Calculated properties

compound	space group	functional	remark	result
AlGaRuNi	F-43m, No. 216	r2SCAN	-	reflectance (450 nm) 43 %; reflectance (550 nm) 49 %; reflectance (633 nm) 49 %; reflectance (650 nm) 49 %
Ge2S5	P-1, No. 2	r2SCAN+rVV10	-	gap slope with pressure -32.4 meV/GPa; calculated gap slope with log volume 0.37 eV; calculated least direct gap slope with log volume 0.28 eV; hydrostatic bulk modulus 11.3 GPa
LiCaPb	P-6m2	r2SCAN	metallic, and in good metals electrons carry most of the heat	electronic thermal conductivity by Wiedemann Franz at 300 K 14 W/(m K); bulk over shear modulus 1.22; longitudinal sound speed 3.54 km/s; transverse sound speed 2.21 km/s; mean sound speed 2.44 km/s; Debye temperature 246 K; minimum lattice thermal conductivity 0.51 W/(m K)
VZnO3	P-1, No. 2	r2SCAN+U	-	effective density of valence states at 300 K 7.1e+20 per cm³; distance to the next valence band of its spin 0.06 eV; distance to the valence top of the other spin 1.44 eV
C4H11AuBIN2	P-1, No. 2	r2SCAN+rVV10	-	elastic constant (C44) 7.8 GPa; elastic constant (C55) 6.5 GPa; elastic constant (C66) 6.0 GPa; elastic constant (C14) -0.6 GPa; elastic constant (C15) -1.3 GPa; elastic constant (C16) -1.4 GPa
Y2Ti2Ge2C	I4/mmm	r2SCAN	-	unscreened plasma energy of free electrons 2.22 eV; least unscreened plasma energy over polarisations 2.15 eV; lowest plasmon 16.50 eV; sunlight absorbed by an opaque piece 51 %; daylight through a 10 nm film 24 %; width of hyperbolic range 0.00 eV
BiCa2SrN	P4/mmm, No. 123	r2SCAN+rVV10 shifted to the HSE06 gap	-	calculated onset above band gap 0.04 eV; onset of direct absorption at 10 per μm 2.19 eV; direct absorption at 589 nm 8.3 per μm; efficiency of an ideal solar cell 0.5 μm thick by direct absorption 25.6 %
Zr2Hf	P-62m, No. 189	r2SCAN	-	reflectance (450 nm) 60 %; reflectance (550 nm) 63 %; reflectance (633 nm) 61 %; reflectance (650 nm) 61 %
PuKP2S7	P21/c, No. 14	r2SCAN	-	other spins edge below the valence band top 1.05 eV; other spins edge above the conduction band bottom 1.10 eV
Au5Sr4Ge3	Cm, No. 8	r2SCAN	-	shear modulus 25.9 GPa; Young's modulus 64.8 GPa; Poisson ratio 0.25; density 9.01 g/cm³; hydrostatic bulk modulus 32.0 GPa; universal anisotropy index 1.7
KSm(SO4)2·H2O	P21/c	HSE06	4f levels left out	calculated least direct gap 7.53 eV
Na4GaCl5	C2/m	HSE06	-	calculated band gap 4.6 eV
Pt6MgSb	P4/mmm, No. 123	r2SCAN	-	electrons per atom (filled shells, Pt 5d) 9.1; band centre from the Fermi level (filled shells, Pt 5d) -3.41 eV; electrons per atom (filled shells, Sb 5s) 1.7; band centre from the Fermi level (filled shells, Sb 5s) -10.05 eV; electrons per atom (filled shells, Sb 5p) 3.0; band centre from the Fermi level (filled shells, Sb 5p) -5.89 eV
Cs2TlCa2Cl7	I4/mmm	r2SCAN+rVV10	-	volume 32 Å³/atom
Ca3Ru2Ge4	C2/m	r2SCAN	-	mean interband ε2 from 800 to 2500 nm 28
FeZrF6	P-1	r2SCAN+U shifted to the HSE06 gap	-	refractive index at 589 nm (at 37° from b) 1.49; refractive index at 589 nm (at 42° from a) 1.51; refractive index at 589 nm (at 44° from c) 1.51